Calculated properties

1. monoclinic Ga2O3, silicon-on-gallium substitution adjacent to a titanium-on-gallium substitution (Si_Ga–Ti_Ga), charge +1, spin 1/2, on the Ga site with 4 O at a mean 1.84 Å and the Ga site with 6 O at a mean 2.00 Å, about Cs symmetry, nucleus: Ga with 4 O at 1.82 to 1.86 Å, 3.3 Å from the atom with the most spin, mean of 2 alike: HSE06 (remark: rough, as it's sensitive to the k-mesh; the isotropic part lacks core polarization) ⁶⁹Ga principal hyperfine coupling constant (smallest in magnitude) 43.0 MHz, intermediate-magnitude principal value of the ⁶⁹Ga hyperfine tensor 43.7 MHz, principal value of A(⁶⁹Ga) with the greatest magnitude 47.6 MHz
2. wurtzite GaN, lithium-on-gallium substitution adjacent to a nitrogen vacancy (Li_Ga–V_N), charge 0, spin 1/2, about Cs symmetry, nucleus: Ga with 4 N at 1.93 to 1.98 Å, 6.21 Å from the atom with the most spin: HSE06 (remark: this charge is never the stable one; rough, as it's sensitive to the k-mesh; the isotropic part lacks core polarization) ⁶⁹Ga principal hyperfine coupling constant (smallest in magnitude) 16.2 MHz, intermediate-magnitude principal value of the ⁶⁹Ga hyperfine tensor 16.4 MHz, principal value of A(⁶⁹Ga) with the greatest magnitude 19.9 MHz
3. InGaZnO4 (indium gallium zinc oxide) in #10, lithium-on-zinc substitution adjacent to zinc on the gallium site (Li_Zn–Zn_Ga), Ga and Zn ordered in rows, charge -1, spin 1/2, about C1 symmetry, nucleus: Ga with 4 O at 1.83 to 1.88 Å, 2.65 Å from the atom with the most spin: HSE06 (remark: the isotropic part lacks core polarization) ⁶⁹Ga principal hyperfine coupling constant (smallest in magnitude) -38.1 MHz, intermediate-magnitude principal value of the ⁶⁹Ga hyperfine tensor -38.9 MHz, principal value of A(⁶⁹Ga) with the greatest magnitude -39.1 MHz
4. 4H-SiC, gallium-on-silicon substitution adjacent to a vanadium-on-silicon substitution, 4H polytype, charge -1, spin 1/2, on the hexagonal site of Si and the quasi-cubic site of Si, about Cs symmetry, nucleus: Ga with 4 C at 1.99 to 2.02 Å, part of the defect, 3.08 Å from the atom with the most spin: HSE06 (remark: rough, as it's sensitive to the k-mesh; the isotropic part lacks core polarization) ⁶⁹Ga principal hyperfine coupling constant (smallest in magnitude) 1.27 MHz, intermediate-magnitude principal value of the ⁶⁹Ga hyperfine tensor 1.73 MHz, principal value of A(⁶⁹Ga) with the greatest magnitude -4.35 MHz
5. MgO (magnesium oxide) in #225, gallium-on-magnesium substitution adjacent to a gallium-on-magnesium substitution (Ga_Mg–Ga_Mg), charge +1, spin 1/2, about C2v symmetry, nucleus: Ga with 6 O at 2.07 to 2.27 Å, part of the defect and with the most spin: HSE06 (remark: this charge is never the stable one; the isotropic part lacks core polarization) ⁶⁹Ga principal hyperfine coupling constant (smallest in magnitude) 7691 MHz, intermediate-magnitude principal value of the ⁶⁹Ga hyperfine tensor 7693 MHz, principal value of A(⁶⁹Ga) with the greatest magnitude 7710 MHz
6. α-Al2O3 in #167, gallium-on-aluminum substitution adjacent to a magnesium-on-aluminum substitution (Ga_Al–Mg_Al), charge +2, spin 3/2, about C1 symmetry, nucleus: Ga with 6 O at 1.87 to 2.08 Å, part of the defect, 4.92 Å from the atom with the most spin: HSE06 (remark: the isotropic part lacks core polarization) ⁶⁹Ga principal hyperfine coupling constant (smallest in magnitude) -2.67 MHz, intermediate-magnitude principal value of the ⁶⁹Ga hyperfine tensor -3.62 MHz, principal value of A(⁶⁹Ga) with the greatest magnitude -3.63 MHz
7. zinc-blende GaAs, zirconium-on-gallium substitution (Zr_Ga), charge 0, spin 1/2, about D2 symmetry, nucleus: Ga with 4 As at 2.44 to 2.46 Å, 4.05 Å from the atom with the most spin, mean of 4 alike: HSE06 (remark: the isotropic part lacks core polarization) ⁶⁹Ga principal hyperfine coupling constant (smallest in magnitude) 106 MHz, intermediate-magnitude principal value of the ⁶⁹Ga hyperfine tensor 107 MHz, principal value of A(⁶⁹Ga) with the greatest magnitude 114 MHz
8. zinc-blende GaP in F-43m, Cd on Ga's site next to interstitial H, charge -1, spin 1/2, about C3v symmetry, nucleus: Ga with 4 P at 2.35 to 2.37 Å and 1 H at 2.57 Å, 2.57 Å from the atom with the most spin, mean of 3 alike: HSE06 (remark: this charge is never the stable one; the isotropic part lacks core polarization) ⁶⁹Ga principal hyperfine coupling constant (smallest in magnitude) 471 MHz, intermediate-magnitude principal value of the ⁶⁹Ga hyperfine tensor 474 MHz, principal value of A(⁶⁹Ga) with the greatest magnitude 503 MHz